DFT (r2SCAN) run on YCu2Ga5 (space group Immm, #71) finished: volume = 16.6 Å³ per atom
DFT (r2SCAN) run on La2B3Cl (space group P-6m2, #187) finished: orbital-resolved DOS at EF for La 5d (eV⁻¹ per La atom) = 0.82, orbital-resolved DOS at EF for La 4f (eV⁻¹ per La atom) = 0.15, orbital-resolved DOS at EF for B 2p (eV⁻¹ per B atom) = 0.095, orbital-resolved DOS at EF for Cl 3p (eV⁻¹ per Cl atom) = 0.022
r2SCAN+rVV10 run on CsGeAsTe3 (space group P2_1/m, #11) finished: electric field gradient (EFG) Vzz at cesium nuclei = 6.66 ×10²¹ V/m², ηQ(Cs) = 0.91, magnitude of the Cs quadrupole coupling constant = 0.552 MHz, Cs NQR frequency ν_NQR (highest line) = 0.108 MHz, electric field gradient (EFG) Vzz at germanium nuclei = -6.25 ×10²¹ V/m², ηQ(Ge) = 0.13
DFT (r2SCAN) run on Pr2Pd2In (space group P4/mbm) (remark: metallic, and in good metals electrons carry most of the heat) finished: ratio of bulk modulus to shear modulus = 2.74, longitudinal elastic wave velocity (vl) = 3.79 km/s, shear wave velocity = 1.88 km/s, Debye velocity = 2.11 km/s, θ_Debye = 217 K, minimum phonon thermal conductivity = 0.50 W/mK
r2SCAN+U run on CaCu3Mn3RuO12 (space group R-3, #148) finished: formation energy = -1.63 eV per atom
DFT (r2SCAN) run on ThSc2 (space group R-3m, #166) finished: closest Sc–Sc contact distance = 3.25 angstrom, dNN(Th–Sc) = 3.34 angstrom
r2SCAN+U+rVV10 run on K2Mo2O5(C2O4)2·2H2O (space group P2_1/c, #14) finished: hole mass along the b-axis = 12 m₀, effective hole mass along a direction tilted 8° from the normal to the b–c plane = 19 m₀
DFT (r2SCAN) run on Ni4CoPdSe8 (space group F-43m, #216) finished: volume = 18.4 Å³ per atom